With DFT-HSE06, we obtain for SnPdNi2 (space group Ama2, orthorhombic) (at a pressure of 4 GPa) an average volume per atom of 13.5 Å^3/atom.
With MS-PBEl, we obtain for UNaN4 (space group R-3m, rhombohedral) an average volume per atom of 13.5 Å^3/atom.